First-principles data

Crystal; Space group; Functional; Remark; Energy of mixing ΔE_mix (reference states: K3Cu3As2 and Cs3Cu3As2, both in space group R-3m) [meV per atom]
rhombohedral Cs2KCu3As2; R-3m, #166; r2SCAN meta-GGA; doubtful: the cell and its end members may not have kept one structure; 54.98
rhombohedral CsK2Cu3As2; R-3m, #166; TM; -; -22.67